the study of a defect (r2SCAN, against HSE06's band edges) gives Mo on Si's site in tetragonal SiS2 (space group I-42d) an E_f(defect) at EF = (EV + EC)/2 for the most favorable chemical potentials of 2.30 eV.
the study of a defect (r2SCAN, against HSE06's band edges) gives an Ar interstitial defect in rhombohedral ordered ZnSe0.75S0.25 (space group R3m, No. 160) an E_f(defect) at EF = (EV + EC)/2 for the most favorable chemical potentials of 3.88 eV and an interstitial formation energy at mid-gap (elemental reference) of 3.88 eV.
the study of a defect (r2SCAN+rVV10, against HSE06's band edges) gives Li on As's site in TlAgPbAs2S5 (space group P-1) an E_f(defect) at EF = (EV + EC)/2 for the most favorable chemical potentials of 0.84 eV.
the study of a defect (r2SCAN, against HSE06's band edges) gives a Mn interstitial defect in c-zirconium(IV) nitride (space group I-43d, No. 220) an E_f(defect) at EF = (EV + EC)/2 for the most favorable chemical potentials of 6.69 eV.
the study of a defect (r2SCAN+rVV10, against HSE06's band edges) gives Ag on Hg's site in HgZn2Se3 (space group Cc) an E_f(defect) at EF = (EV + EC)/2 for the most favorable chemical potentials of 0.35 eV and a ΔHf of the defect at EF = E_VBM + Eg/2 on its energetically preferred site, in its most favorable growth limit of 0.35 eV.
the study of a defect (r2SCAN, against HSE06's band edges, with one trapped carrier's self-interaction removed) gives a Ca-for-Sc substitution in monoclinic Sc3YO6 (space group P21/m, No. 11) an E_f(defect) at EF = (EV + EC)/2 for the most favorable chemical potentials of 0.12 eV.
the study of a defect (r2SCAN, against HSE06's band edges) predicts that the O self-interstitial in monoclinic SnGa4O8 (space group C2/m, No. 12) has an E_f(defect) at EF = (EV + EC)/2 for the most favorable chemical potentials of 3.16 eV and an interstitial formation energy at mid-gap (elemental reference) of 2.06 eV.
the study of a defect (r2SCAN, against HSE06's band edges) gives a C interstitial defect in CaIrO3-type magnesium metagermanate an E_f(defect) at EF = (EV + EC)/2 for the most favorable chemical potentials of 4.11 eV.
the study of a defect (r2SCAN+rVV10, against HSE06's band edges) gives a Ga interstitial defect in wurtzite indium antimonide (space group P63mc, No. 186) an E_f(defect) at EF = (EV + EC)/2 for the most favorable chemical potentials of 0.88 eV and an interstitial formation energy at mid-gap (elemental reference) of 0.84 eV.
the study of a defect (r2SCAN, against HSE06's band edges) predicts that a S vacancy defect in tetragonal copper magnesium tin sulfide (space group I-42m, No. 121) has an E_f(defect) at EF = (EV + EC)/2 for the most favorable chemical potentials of 1.26 eV.
the study of a defect (r2SCAN+rVV10, against HSE06's band edges) gives a Mg-for-Cu substitution in monoclinic Ga3Cu3Te4Se2 (space group C2, No. 5) an E_f(defect) at EF = (EV + EC)/2 for the most favorable chemical potentials of 0.79 eV.
the study of a defect (r2SCAN, against HSE06's band edges) predicts that an Y-for-Zr substitution in cubic Pt3Zr3Sb4 (space group I-43d, No. 220) has an E_f(defect) at EF = (EV + EC)/2 for the most favorable chemical potentials of 0.25 eV.
the study of a defect (r2SCAN, against HSE06's band edges, with one trapped carrier's self-interaction removed) gives a Na interstitial defect in trigonal Al3Ca3SbSi2O14 (space group P321, No. 150) an E_f(defect) at EF = (EV + EC)/2 for the most favorable chemical potentials of 1.53 eV and an interstitial formation energy at mid-gap (elemental reference) of -0.21 eV.
the study of a defect (r2SCAN+rVV10, against HSE06's band edges) gives a P-for-Se substitution in orthorhombic tetraarsenic triselenide (space group Pnma, No. 62) an E_f(defect) at EF = (EV + EC)/2 for the most favorable chemical potentials of 1.00 eV and a ΔHf of the defect at EF = E_VBM + Eg/2 on its energetically preferred site, in its most favorable growth limit of 0.88 eV.
the study of a defect (r2SCAN+rVV10, against HSE06's band edges) gives a P interstitial defect in tetragonal Ga2InAg3Se6 (space group I-4, No. 82) an E_f(defect) at EF = (EV + EC)/2 for the most favorable chemical potentials of 2.20 eV and an interstitial formation energy at mid-gap (elemental reference) of 2.20 eV.
the study of a defect (r2SCAN, against HSE06's band edges) predicts that a Hg-for-B substitution in zinc-blende boron nitride has an E_f(defect) at EF = (EV + EC)/2 for the most favorable chemical potentials of 12.97 eV.
the study of a defect (r2SCAN+rVV10, against HSE06's band edges) gives a H interstitial defect in orthorhombic SbAsS3 (space group Pnma, No. 62) an E_f(defect) at EF = (EV + EC)/2 for the most favorable chemical potentials of 0.89 eV.
the study of a defect (r2SCAN, against HSE06's band edges) gives interstitial Cl in PdGe64 (space group R-3m) an E_f(defect) at EF = (EV + EC)/2 for the most favorable chemical potentials of 2.85 eV and an interstitial formation energy at mid-gap (elemental reference) of 1.48 eV.
the study of a defect (r2SCAN, against HSE06's band edges) predicts that a Sb-for-Si substitution in cubic SiN2 (space group Pa-3, No. 205) has an E_f(defect) at EF = (EV + EC)/2 for the most favorable chemical potentials of 4.16 eV.
the study of a defect (r2SCAN, against HSE06's band edges) gives V on Y's site in alpha-Y2Si2O7 (space group P-1) an E_f(defect) at EF = (EV + EC)/2 for the most favorable chemical potentials of 0.73 eV.
the study of a defect (r2SCAN, against HSE06's band edges) gives As on Te's site in ZnTe (space group F-43m) an E_f(defect) at EF = (EV + EC)/2 for the most favorable chemical potentials of -0.05 eV.
the study of a defect (r2SCAN, against HSE06's band edges) gives Co on Al's site in Al2SiTe (space group I-42d) an E_f(defect) at EF = (EV + EC)/2 for the most favorable chemical potentials of 3.14 eV.
the study of a defect (r2SCAN, against HSE06's band edges) gives Si on S's site in CuSCN (space group P63mc) an E_f(defect) at EF = (EV + EC)/2 for the most favorable chemical potentials of 4.69 eV.
the study of a defect (r2SCAN, against HSE06's band edges, with one trapped carrier's self-interaction removed) gives an In-for-Si substitution in cubic strontium metasilicate (space group Pm-3m, No. 221) an E_f(defect) at EF = (EV + EC)/2 for the most favorable chemical potentials of -0.23 eV.
the study of a defect (r2SCAN, against HSE06's band edges) gives interstitial F in wurtzite-stannite Cu2HgGeS4 (space group Pmn21) an E_f(defect) at EF = (EV + EC)/2 for the most favorable chemical potentials of 1.40 eV and an interstitial formation energy at mid-gap (elemental reference) of -1.83 eV.
the study of a defect (r2SCAN, against HSE06's band edges) predicts that interstitial Be in SrMg2O3 (space group Immm) has an E_f(defect) at EF = (EV + EC)/2 for the most favorable chemical potentials of 0.56 eV and an interstitial formation energy at mid-gap (elemental reference) of 0.41 eV.
the study of a defect (r2SCAN, against HSE06's band edges) predicts that a Li interstitial defect in cubic SnIn4Se4 (space group Pa-3, No. 205) has an E_f(defect) at EF = (EV + EC)/2 for the most favorable chemical potentials of -0.22 eV and an interstitial formation energy at mid-gap (elemental reference) of -1.68 eV.
the study of a defect (r2SCAN, against HSE06's band edges) gives a Sr-for-Bi substitution in orthorhombic bismuth metasilicate (space group Cmc21, No. 36) an E_f(defect) at EF = (EV + EC)/2 for the most favorable chemical potentials of 0.36 eV.
the study of a defect (r2SCAN, against HSE06's band edges) gives Be at a substitutional site in orthorhombic boron (space group Pnnm, No. 58) an E_f(defect) at EF = (EV + EC)/2 for the most favorable chemical potentials of 1.91 eV.
the study of a defect (r2SCAN, against HSE06's band edges) gives a Mg interstitial defect in orthorhombic CdAg2SiS4 (space group Pmn21, No. 31) an E_f(defect) at EF = (EV + EC)/2 for the most favorable chemical potentials of 2.77 eV and an interstitial formation energy at mid-gap (elemental reference) of -0.07 eV.
the study of a defect (r2SCAN, against HSE06's band edges) predicts that a Zn interstitial defect in α-magnesium sesquicarbide has an E_f(defect) at EF = (EV + EC)/2 for the most favorable chemical potentials of 3.00 eV and an interstitial formation energy at mid-gap (elemental reference) of 2.75 eV.
the study of a defect (r2SCAN, against HSE06's band edges, with one trapped carrier's self-interaction removed) gives a Cd interstitial defect in γ-tantalum oxynitride an E_f(defect) at EF = (EV + EC)/2 for the most favorable chemical potentials of -0.19 eV and an interstitial formation energy at mid-gap (elemental reference) of -0.19 eV.